DFT results

NiPSe in P213
functional: DFT-r2SCAN
ε_1 at 633 nm: 10
ε″(633 nm): 15

magnesium nickel phosphide Mg2Ni3P in R-3m
functional: DFT-r2SCAN
ε_1 at 633 nm: -6.8
ε″(633 nm): 17

intermetallic Nb6MoSn in Pm-3
functional: DFT-r2SCAN
ε_1 at 633 nm: -7.0
ε″(633 nm): 30

molybdenum aluminum silicide MoAlSi in P3212
functional: DFT-r2SCAN
ε_1 at 633 nm: 13
ε″(633 nm): 13

TiCuKSeS2 in P21/m
functional: DFT-r2SCAN
ε_1 at 633 nm: 6.0
ε″(633 nm): 8.1

yttrium tin sulfide Y5SnS5 in C2/m
functional: r2SCAN+rVV10
ε_1 at 633 nm: 5.1
ε″(633 nm): 6.4

intermetallic Ce3Al in Pm-3m
functional: DFT-r2SCAN
ε_1 at 633 nm: -11
ε″(633 nm): 30

intermetallic VNi4Pt3 in I4/mmm
functional: DFT-r2SCAN
ε_1 at 633 nm: -16
ε″(633 nm): 31

scandium rhodium antimonide Sc3Rh4Sb in R-3m
functional: DFT-r2SCAN
ε_1 at 633 nm: 6.0
ε″(633 nm): 14

intermetallic ScCd3 in P63/mmc
functional: DFT-r2SCAN
ε_1 at 633 nm: -5.1
ε″(633 nm): 14

LaZn2Ge2 in I4/mmm
functional: DFT-r2SCAN
ε_1 at 633 nm: -0.51
ε″(633 nm): 28

intermetallic MgZr2Sn in P4/mmm
functional: DFT-r2SCAN
ε_1 at 633 nm: 2.2
ε″(633 nm): 15